Formula, Space group, Case, Method, Remark, Ionization potential [eV]
Mn(H2PO4)2·2H2O, P21/c, "(11-1) surface, ending in H over half a plane of O, O, H, P, H, H2O, O, half a plane of O, H, H, O, O and O, from the bulk band edges", HSE06, -, 6.6
Ca2GaRuO6(10-1) slab, P21/c, "terminated by a half layer of O, with a half layer of O and O beneath, from the bulk band edges", HSE06, -, 7.1
MgHgCd2S4(101) slab, I-42m, "terminated by a half layer of Hg, with S beneath, from the bulk band edges", HSE06, -, 7.1
Ca2Sb2S5(10-1) slab, P21/c, "Sb2S-terminated, with S beneath, from the bulk band edges", r2SCAN+rVV10, -, 5.5
CsTi2Cl7(001) slab, P21/m, "CsCl3-terminated, with Ti2Cl beneath, from the bulk band edges", HSE06, -, 6.4
CsCoCl3·2H2O(001) slab, Pcca, "terminated by 2 H, with 2 Cl beneath, from the bulk band edges", r2SCAN+U, -, 6.3
ilmenite NiTiO3(10-14) slab, R-3, "O-terminated, with 2 O beneath, from the bulk band edges", HSE06, -, 7.8
InSb3S6(10-1) slab, P21/m, "S-terminated, with Sb (out of SbS) and S beneath, from the bulk band edges", HSE06, -, 5.9
CaZnSi2O6 clinopyroxene(010) slab, -, "terminated by a half layer of O, with Ca beneath, from the bulk band edges", HSE06, -, 8.2
La2MgIrO6, P21/c, "(010) surface, ending in 2 O over La, from the bulk band edges", r2SCAN, -, 4.5
Cs2ZnBr4(010) slab, Pnma, "Br-terminated, with Cs2ZnBr2 beneath, from the bulk band edges", r2SCAN+rVV10, -, 6.8
La2OSeF2(10-14) slab, R-3m, "F-terminated, with La beneath, from the bulk band edges", r2SCAN, -, 5.3
LiTbO2(100) slab, Pnma, "O-terminated, with Tb beneath, from the bulk band edges", HSE06, 4f levels left out, 7.5
GeAs4Se7, P-3m1, "(10-12) surface, ending in Se over AsSe, from the bulk band edges", HSE06, -, 5.1
Zn2Si2As3P(100) slab, C2, "terminated by a half layer of As, with ZnSi beneath, from the bulk band edges", HSE06, -, 5.7
K2VO2F3, Pnma, "(100) surface, ending in half a plane of F over KF, from the bulk band edges", HSE06, -, 7.2